(001)-oriented Ca$_4$IrPt surface (C2/c), d$_{slab}$ = 7.8 Å | r²SCAN | mean nearest-neighbour (NN) spacing 2.801 Å | slab thickness d between the centres of the outermost atoms 6.196 Å | shortest interatomic distance 2.609 Å
SrV2O6 (C2/c), (001) surface, 5.6 Å film | r²SCAN | mean nearest-neighbour (NN) spacing 1.757 Å | slab thickness d between the centres of the outermost atoms 7.359 Å | shortest interatomic distance 1.596 Å
(110)-oriented LaNb$_2$O$_6$ surface (C2/m), d$_{slab}$ = 11.0 Å | r²SCAN | mean nearest-neighbour (NN) spacing 1.950 Å | slab thickness d between the centres of the outermost atoms 10.06 Å | shortest interatomic distance 1.797 Å
(100)-oriented CsVS$_2$ surface (C2/c), d$_{slab}$ = 10.2 Å | r²SCAN | mean nearest-neighbour (NN) spacing 2.545 Å | slab thickness d between the centres of the outermost atoms 9.249 Å | shortest interatomic distance 2.233 Å
BaPdS$_2$, (110)-oriented film, thickness ~11 Å, Ca replacing the outermost Ba atoms | GGA-PBEsol | mean nearest-neighbour (NN) spacing 2.489 Å | thickness between the outermost atoms 9.299 Å | first-neighbor distance from a substitutional site to the film's host atoms 2.736 Å
Hf2CuSi4 (Cmcm), (001) surface, 3.6 Å film | GGA-PBEsol | mean nearest-neighbour (NN) spacing 2.416 Å | slab thickness d between the centres of the outermost atoms 2.650 Å | shortest interatomic distance 2.219 Å
NiCr2S4 (C2/m), (001) surface, 10.3 Å film | GGA-PBEsol | mean nearest-neighbour (NN) spacing 2.173 Å | slab thickness d between the centres of the outermost atoms 9.659 Å | shortest interatomic distance 2.065 Å
(100)-oriented Ti$_2$Nb$_5$Mo surface (I4/mmm), d$_{slab}$ = 9.1 Å | r²SCAN | mean nearest-neighbour (NN) spacing 2.703 Å | slab thickness d between the centres of the outermost atoms 6.894 Å | shortest interatomic distance 2.658 Å